DFT results

Al3 Ga2 Ni1 Sc3 (P31m), Cu at the Ga position, 1/6 substitution
functional: HSE
remark: doubtful: it includes the strain energy of another functional's geometry
ΔE_sub: 0.9 eV

ZrOsFeSn (P-43m)
functional: HSE
volume: 16 Å³/atom

Fr3OI (P63/mmc), (10-10) surface, 21.1 Å film
functional: HSE
CBM depth below vacuum: 1.6 eV

In2 Mg1 Rh1 (Cmcm), neutral N interstitial, supercell of 24 atoms
functional: GGA-PBEsol
density of states within about 0.4 eV of the Fermi energy: 0.370 states/eV per atom

Ag1 Cu3 Pd2, film, in (101) orientation,, around 8 Å thick, {310} surface in the parent cubic setting
functional: HISS
E_vac − EF: 4.4 eV

Al5 Rh1 Ru4 (P4/mmm)
functional: HSE12s+SOC
density of states within about 0.2 eV of the Fermi energy: 0.504 states/eV per atom

BaMn2Ge2 (I4/mmm), (101) surface, 11.5 Å film
functional: GGA-PBEsol
E_vac − EF: 4.2 eV

Rh3 Sb4 Sr2 (Fmmm), (001) facet, thickness t = 6.6 Å
functional: r²SCAN
mean distance to the closest neighbouring atom: 2.836 angstrom
slab thickness between the outermost nuclei: 3.980 angstrom
minimum atomic pair distance r_min: 2.648 angstrom